DFT results

Compound; Symmetry; Method; Volume [Å³ per atom]
Hf3Rh2Pb2; I4/mmm; r2SCAN; 21.4
Bi1 Li1 Na2 O4; P2/c; r²SCAN+rVV10; 11.8
Y10HfN12; I4mm; r2SCAN; 14.1
Ba3 Cu2 Ge2 Li2 Mg1 S12 Si1; P1; r2SCAN; 23.4
inverse spinel Mg2TiO4; Imma; PBEsol; 10.7
Fe1 N1 Ni4; Cmmm; r2SCAN; 10.3
Ni1 Pt1 Sn2; P-3m1; r2SCAN; 18.6
ordered Hg0.2Cd0.8Te; R3m; r²SCAN+rVV10; 34.6